We ran PBEsol on KBaSb (space group F-43m) and found that its Hill-averaged Poisson ratio is 0.297, its polycrystalline longitudinal sound velocity is 3.033 km/s, its transverse sound velocity v_t of the polycrystalline aggregate is 1.631 km/s and its θ_D^el is 152.6 K.
We ran PBEsol on A15 V3Pd (space group Pm-3n) and found that its Hill-averaged Poisson ratio is 0.326, its polycrystalline longitudinal sound velocity is 6.400 km/s, its transverse sound velocity v_t of the polycrystalline aggregate is 3.254 km/s and its θ_D^el is 457.2 K.